DFT results

Formula & Symmetry & System & Theory & Remark & Result \\
\hline
monoclinic CsLi$_3$Si$_4$O$_{10}$ & C2/m & - & r2SCAN+rVV10 & - & density 2.86 g cm⁻³; signed distance to the hull of all other phases (positive above) 3 meV per atom; crystal binding energy relative to isolated atoms 5.82 eV atom⁻¹ \\
monoclinic Sc$_2$Zr$_2$N$_3$ & C2/m & - & r2SCAN & - & bulk modulus K 179 GPa \\
rhombohedral NaHf$_4$Ta$_5$C$_8$Sb$_2$ & R$\bar{3}$m & - & r2SCAN & - & formation enthalpy -0.76 eV atom⁻¹ \\
HfAl2Ge & I4/mmm & (110) surface & r2SCAN & - & E$_{surf}$ 1.29 J/m^2 \\
monoclinic Rb$_6$V$_2$O$_7$(O$_2$) & P2$_1$ & - & r2SCAN & - & stabilisation energy of the self-trapped hole relative to the delocalised hole 1.18 eV; STH level depth 2.47 eV \\
Ag2PbBeS4 & I-4 & (102) surface & r2SCAN+rVV10 & perhaps lowered by a distortion & E$_{surf}$ 0.56 J/m^2 \\
PrNi9In2 & P4/mbm & - & r2SCAN & - & formation enthalpy -0.19 eV atom⁻¹ \\
Mg2ZnO3 & P-3m1 & - & HSE06 & - & calculated E$_g$ (direct) 5.08 eV \\